Simulation summary

Bi3CsMgZn3 (Pmm2, orthorhombic); HSE06; calculated band gap: 0.00 eV
zinc metagermanate ilmenite; GW (G0W0@r²SCAN); calculated band gap: 4.73 eV
AlCaHfPt2 (I-4m2, tetragonal); HSE06; calculated band gap: 0.00 eV
Ca2MgO3 (Immm, orthorhombic); evGW0@r²SCAN; calculated band gap: 6.59 eV
CN2Ta2Ti4 (C2, monoclinic); HSE06; calculated band gap: 0.00 eV
CaCd2Se4Zn (R3m, rhombohedral), at 2 GPa; GW (G0W0@r²SCAN); calculated band gap: 2.01 eV
Cu6Ag2Ge (Imm2); HSE06; calculated band gap: 0.00 eV
GeN4Sc2Zn (I-4, tetragonal), on the lattice of ZnSc2SnN4; HSE06; calculated band gap: 3.75 eV
Lu6TeO12 (R-3); HSE06; calculated band gap: 4.68 eV
Ag2In4Ni (R-3m, rhombohedral); MS1; calculated band gap: 0.00 eV
AuCu2Mg (P4/mmm, tetragonal); HISS; calculated band gap: 0.00 eV
hexagonal close-packed titanium, +0.5% uniaxial strain along [11-20]; HSE06; calculated band gap: 0.00 eV; vs experiment: unstrained Ti (P63/mmc): band gap = 0 eV (a metal, no gap)